crystal & space group & case & functional & E_surf [J/m^2] \\
\hline
orthorhombic Hg₂Mg₂Ag₂Tl₃LiS₁₀ & C222, No. 21 & (401)-oriented surface & r2SCAN meta-GGA & 0.4 \\
monoclinic Nb₆Zr₇N₁₅ & C2/m, No. 12 & (101)-oriented surface & r2SCAN meta-GGA & 1.6 \\
rhombohedral AgNaCl₂ & R-3m, No. 166 & (10-14)-oriented surface & r2SCAN meta-GGA & 0.2 \\
orthorhombic Ni₂WTa₃ & Fmm2, No. 42 & (111)-oriented surface, no spin & r2SCAN meta-GGA & 3.1 \\
Sr4Ga6O12(O2) & R3m & (11-20) surface & r2SCAN meta-GGA & 1.0 \\
monoclinic AlCa₂Li₃As₂Se₂ & P2/m, No. 10 & (10-1)-oriented surface & r2SCAN+rVV10 & 0.5 \\
monoclinic Gd2O3 & C2/m & (401) surface & r2SCAN+rVV10 & 1.2 \\
cubic AgCo₄Sb₁₂ & Im-3, No. 204 & (100)-oriented surface, no spin & r2SCAN meta-GGA & 0.7 \\
La4Sc4AsSe10Br & P1 & (01-1) surface & r2SCAN meta-GGA & 0.6 \\
orthorhombic AlGd & Pbcm, No. 57 & (001)-oriented surface & r2SCAN meta-GGA & 1.1 \\
cubic SnFeTa & F-43m, No. 216 & (100)-oriented surface & r2SCAN meta-GGA & 2.0 \\
orthorhombic VCuTl₂Se₄ & Fddd, No. 70 & (013)-oriented surface & r2SCAN+rVV10 & 0.3 \\